{"compound": "YLuO3", "space_group": "Cm, No. 8", "method": "PBEsol", "cell volume per atom [A^3/atom]": 13}
{"compound": "carbon (C)", "space_group": "Fd-3m, No. 227", "system": "(111) facet, H-capped slab of thickness 8.2 Å", "method": "RPBE", "ionization potential (IP) [eV]": 3.6}
{"compound": "Pb2TlCsBr6", "space_group": "Pmn21, No. 31", "method": "PET-OMAD-S (machine-learned potential)", "ΔE_f [eV/atom]": -1.2}
{"compound": "ordered Ga0.5Al0.5P", "space_group": "P-4m2, No. 115", "system": "neutral interstitial P (P_i), 32-atom supercell", "method": "PBE", "maximum site-projected spin moment [μ_B]": 0.112}
{"compound": "ordered ZnS0.5Se0.5", "space_group": "R3m, No. 160", "method": "PET-OMAD-S (machine-learned potential)", "cell volume per atom [A^3/atom]": 21}
{"compound": "ordered Mo0.5W0.5N", "space_group": "P-6m2, No. 187", "system": "neutral Mo monovacancy (V_Mo), 32-atom supercell", "method": "PBEsol", "electronic DOS in a window of about ±0.4 eV centered on the Fermi energy [states/eV per atom]": 0.478}
{"compound": "ordered Sb2S1.5Te1.5", "space_group": "C2/m, No. 12", "method": "PBE0@PBE", "remark": "doubtful: the step to a band edge, which was taken from another method's bands, may not hold here", "computed energy gap [eV]": 0.0}
{"compound": "yttrium hexaboride (YB6)", "space_group": "Pm-3m, No. 221", "system": "(111) facet, slab thickness = 11.7 Å", "method": "r2SCAN", "electronic DOS in a window of about ±0.2 eV centered on the Fermi energy [states/eV per atom]": 0.112}
{"compound": "NaCl-type lanthanum monoselenide(001) surface", "system": "slab thickness = 9.2 Å", "method": "PET-OMAD-S (machine-learned potential)", "E_surf [J/m2]": 0.4}
{"compound": "ordered Cd0.8Zn0.2S", "space_group": "Cm, No. 8", "method": "PBEsol", "electron effective mass m* [mₑ]": 0.12}
{"compound": "lithium aluminide (LiAl)", "space_group": "I41/amd, No. 141", "system": "neutral Al-on-Li antisite defect (Al_Li), 32-atom supercell at -0.75% equibiaxial strain parallel to (001), Al-rich growth conditions", "method": "AM05", "formation energy [eV]": 0.8}
{"compound": "GST124 (GeSb2Te4)", "space_group": "R-3m, No. 166", "system": "Au substituting for Ge (Au_Ge), site fraction 1/4", "method": "TPSS", "electronic DOS in a window of about ±0.4 eV centered on the Fermi energy [states/eV per atom]": 0.466}